Relaxed structures from a DFT study of a free-standing (100) film of 6 cation layers cut from antipolar orthorhombic (Pbca) Hf0.5Zr0.5O2; indexed on a 10.0 × 5.2 × 5.1 Å cell, Hf and Zr in alternate planes, at -3% biaxial strain, bare

They can include metastable forms, forms that only their symmetry keeps from distorting, and reference structures, such as a clean host or a free molecule. Many lattices were held, and may come from another functional. Learned potentials proposed many of the starting structures, and made any amorphous part.

A film (6 Hf, 24 O and 6 Zr atoms), relaxed in r2SCAN+rVV10:
36
Lattice="4.9115 0 0 0 5.0813 0 0 0 29.4" pbc="T T F"
O 2.435 3.977 6.981
O 4.866 1.222 7.164
Zr 3.597 2.646 7.885
Hf 1.228 0.039 8.138
O 0.157 3.552 8.813
O 2.509 1.396 9.055
O 2.504 3.923 9.596
O 0.202 0.929 9.926
Hf 1.244 2.622 10.534
Zr 3.564 0.066 10.855
O 4.539 3.369 11.438
O 2.209 1.351 11.853
O 2.197 3.885 12.197
O 4.531 0.804 12.648
Zr 3.542 2.621 13.201
Hf 1.256 0.069 13.542
O 0.264 3.368 14.104
O 2.567 1.358 14.555
O 2.567 3.899 14.845
O 0.264 0.827 15.296
Hf 1.257 2.61 15.858
Zr 3.542 0.081 16.199
O 4.531 3.344 16.752
O 2.197 1.345 17.203
O 2.209 3.892 17.547
O 4.539 0.829 17.962
Zr 3.564 2.607 18.545
Hf 1.244 0.082 18.866
O 0.203 3.47 19.473
O 2.505 1.383 19.804
O 2.509 3.937 20.346
O 0.157 1.012 20.587
Hf 1.228 2.581 21.262
Zr 3.597 0.106 21.515
O 4.866 3.764 22.236
O 2.435 1.437 22.419
